initially clean Mo(100) after adsorption of 7.6 N atoms per nm², removal of one surface atom as Mo(g), 0.79 nm² surface cell / r2SCAN+rVV10 (remark: not checked against measurements; an upper bound; r2SCAN+rVV10's magnetism here may be an artefact) / removal energy of the most easily removed site found, with surface species providing any ligands 6.27 eV
hydroxylated α-Al2O3(0001), with 15.3 bridging OH per nm², after replacing 15.3 OH per nm² by F, removal of one surface atom as AlF3(g), 1.37 nm² cell / r2SCAN+rVV10 (remark: not checked against measurements; an upper bound) / removal energy of the most easily removed site found, with surface species providing any ligands 4.73 eV